Calculated properties

C: diamond with 1 S, 2 Si and 1 H added, and 3 C removed, in charge state −1, structure 3b77d4 / PBEsol / ΔE vs. initial structure -7.01 eV
Si: the Si(001) surface with 3 Ge and 2 H added, and 1 Si removed, structure 754a42 / r²SCAN / ΔE vs. initial structure -0.08 eV
Al2O3: α-Al2O3 with 2 N added and 1 O removed, in charge state −2, structure e1553f / PBEsol / ΔE vs. initial structure -0.06 eV
HfO2: the (−111) surface of monoclinic HfO2 with 1 N, 1 O and 2 H added, structure ec4c46 / PBEsol / ΔE vs. initial structure -0.10 eV
defect complex in MgO created by introducing 1 C, 1 O and 3 H and removing 1 Mg (charge state +1, configuration 87241d) / PBEsol / ΔE vs. initial structure -0.02 eV
AlN: AlN with 5 N added, in charge state +2, structure 314644 / PBEsol / ΔE vs. initial structure 0.65 eV
GaN: the GaN(10−10) surface with 2 N and 4 H added, structure a13884 / r²SCAN / ΔE vs. initial structure -1.18 eV
Cu: the Cu(111) surface with 2 C and 3 O added, structure 95de7a / r²SCAN / ΔE vs. initial structure -0.97 eV
InSe: monolayer InSe with 2 O added and 1 Se removed, structure a2ad58 / r²SCAN / ΔE vs. initial structure -1.64 eV
SiC: 4H-SiC with 1 C and 2 N added, structure d19147 / PBEsol / ΔE vs. initial structure -1.84 eV
Ge: germanium with 2 O and 1 Si added, structure 567f3b / PBEsol / ΔE vs. initial structure 0.79 eV
MoS2: monolayer MoS2 with 3 O and 1 Si added, structure b901be / r²SCAN / ΔE vs. initial structure -0.77 eV